DFT results

ordered Hf0.5Zr0.5O2 (Pc), Sc(Hf)-F(O), alloy with ordered site occupancies, energetically preferred defect structure taken separately for each charge | HSE06 hybrid DFT (remark: the supercell may bias an open shell's anisotropy; its two charges lie on unlike sites or axes; it may have changed its form; a charge isn't stable at this strain; not checked against measurements) | ε(-1/-2) − E_VBM at -2% biaxial (001) strain: 5.370 eV